DFT results

With rev-vdW-DF2, we obtain for the band of the Zn-O stretch of O bonded to Hf and Zn (one mode per cell) at the reacting site after the step Zn-O-H* + Hf(NMe2)4 → Zn-O-Hf(NMe2)3* + HNMe2 (earlier: ZnMe2 binds at O-H and loses Me as CH4, then H2O replaces the grafted group's Me with OH, releasing CH4) on Q³ α-cristobalite SiO2(101) surface (4.9 SiOH nm⁻²) (in-plane cell area of 1.6 nm²) (remark: not checked against measurements; the product may have lower forms) an integrated IR absorption intensity per cell, polarised along the surface normal of 26 km/mol.